Compound, Space group, System, Method, Result
TlPdMg₄, #97, -, r²SCAN, unit cell dimension a 6.793 Å; unit-cell edge length c 5.493 Å; ρ 5.346 g/cc; nearest-neighbor distance averaged over all atoms 2.844 Å
V, Im-3m, -, PBEsol+DMFT, largest paramagnetic-state d-shell local moment at long times 0.314 μ_B; largest instantaneous d-shell magnetic moment 1.914 μ_B; mass enhancement m*/m 1.331
Ag₂Ni₃Ba, #191, lattice fixed to that of BaPt₃Ag₂, DFT-LDA, total magnetic moment per atom 0.02 μ_B/atom
Sn₇S₂Se₂Te₃, #166, lattice fixed to that of Pb₇S₂Se₂Te₃, r²SCAN, nearest-neighbor distance averaged over all atoms 3.100 Å; average distance from the Sn site to its 6 nearest neighbors 3.137 Å